{"compound": "Li₄P₂S₆", "space_group": "P3̄m1, No. 164", "system": "sulfur vacancy defect (v_S), Wyckoff position 6i (0.44, 0.56, 0.75), at the chemical potential limit that most favours the defect", "method": "r2SCAN with HSE06 band edges", "remark": "further charges may be stable", "energy of formation for net charge +2 with the electron chemical potential at the VBM [eV]": -0.26, "energy of formation for net charge +1 with the electron chemical potential at the VBM [eV]": -0.05, "energy of formation for net charge 0 with the electron chemical potential at the VBM [eV]": 0.56}
{"compound": "AuAgO₂", "space_group": "P2₁/c, No. 14", "system": "gold on the silver site (Au_Ag), at the chemical potentials of the host's decomposition phases", "method": "r2SCAN with HSE06 band edges", "remark": "further charges may be stable", "energy of formation for net charge 0 with the electron chemical potential at the VBM [eV]": 0.46}